DFT results

tetragonal Li<sub>2</sub>SrSnSe<sub>4</sub> (I-42m) by PET-MAD-S 1.6 (machine-learned potential) → ΔE<sub>f</sub> -1.33 eV/atom
trigonal MgSnZnSe<sub>3</sub> (P3m1) by r2SCAN → atomic volume 22.2 A^3/atom